First-principles data

MoMnCoGa in F-43m by PBEsol => R(589 nm) 62.03 %, index of refraction at 193 nm 1.512, 193 nm extinction coefficient 2.154
Zr4In2AlGa in Cmmm, (1,1) superlattice by OFR2 (remark: doubtful: differences from other cells or methods may come from unequal k-meshes, smearings or other settings) => R(589 nm) 47.43 %, index of refraction at 589 nm 3.139, 589 nm extinction coefficient 2.598, index of refraction at 193 nm 1.432, 193 nm extinction coefficient 2.765
Ni2PdPtSi2 in P4mm, (1,1) superlattice by LAK => R(589 nm) 49.94 %, index of refraction at 589 nm 3.168, 589 nm extinction coefficient 2.818, index of refraction at 193 nm 1.830, 193 nm extinction coefficient 1.827
ZrNbAl in P4/nmm by SG4 => R(589 nm) 49.59 %, index of refraction at 589 nm 3.230, 589 nm extinction coefficient 2.782, index of refraction at 193 nm 1.511, 193 nm extinction coefficient 1.881
Mg2HgAs2 in P3m1 by PBEsol => R(589 nm) 49.40 %, index of refraction at 589 nm 4.641, 589 nm extinction coefficient 2.206, index of refraction at 193 nm 0.829, 193 nm extinction coefficient 2.218
Cr2CN in P-6m2, (1,1) superlattice by r2SCAN => R(589 nm) 63.34 %, index of refraction at 589 nm 3.744, index of refraction at 193 nm 2.350, 193 nm extinction coefficient 2.401
Nb5Pd in P4/mmm by r2SCAN (remark: doubtful: two programs disagree under PBEsol) => R(589 nm) 65.18 %, index of refraction at 589 nm 2.827, 589 nm extinction coefficient 4.223
IrGe in P63/mmc by WC => R(589 nm) 64.76 %, index of refraction at 589 nm 1.907, 589 nm extinction coefficient 3.632, index of refraction at 193 nm 2.022, 193 nm extinction coefficient 2.659
BaCaAg4 in Pmmm, 1 + 1 superlattice by AM05 => R(589 nm) 64.72 %, index of refraction at 589 nm 1.419, 589 nm extinction coefficient 3.200, index of refraction at 193 nm 0.983, 193 nm extinction coefficient 1.306
ZnGaPO in Pmc21 by r2SCAN => R(589 nm) 23.50 %, index of refraction at 589 nm 2.817, 589 nm extinction coefficient 0.401, index of refraction at 193 nm 2.315, 193 nm extinction coefficient 2.107
VRu2Zn in Fm-3m by r2SCAN => R(589 nm) 67.08 %, index of refraction at 193 nm 0.962
NiPtSi in P4/nmm by LAK => R(589 nm) 50.31 %, index of refraction at 589 nm 3.342, 589 nm extinction coefficient 2.837, index of refraction at 193 nm 1.838, 193 nm extinction coefficient 1.951
NiZn3 in I4/mmm by PBEsol => R(589 nm) 58.27 %, index of refraction at 589 nm 3.332, 589 nm extinction coefficient 3.630, index of refraction at 193 nm 0.730, 193 nm extinction coefficient 1.956
TaNbMn2Ni4 in P4/mmm, (1,1) superlattice by PBEsol => R(589 nm) 60.43 %, index of refraction at 589 nm 4.196, 589 nm extinction coefficient 3.926, index of refraction at 193 nm 0.983, 193 nm extinction coefficient 2.431
BaSrAu2As2 in P-6m2, 2 + 2 superlattice by r2SCAN => R(589 nm) 43.09 %, index of refraction at 589 nm 4.189, 589 nm extinction coefficient 1.587, index of refraction at 193 nm 1.580, 193 nm extinction coefficient 1.494
Zr2InAl in Cmmm by OFR2 => R(589 nm) 47.59 %, index of refraction at 589 nm 3.081, 589 nm extinction coefficient 2.619, index of refraction at 193 nm 1.492, 193 nm extinction coefficient 2.868